DFT results

zinc-blende SiGe in F-43m, interstitial Co, an ordered alloy, charge +1, spin 1, about Td symmetry, nucleus: Co with 4 Si at 2.45 to 2.46 Å and 6 Ge at 2.80 to 2.81 Å, part of the defect and with the most spin
functional: PBEsol on HSE06 geometries
remark: not checked against measurements
⁵⁹Co NQCC: 0.00 MHz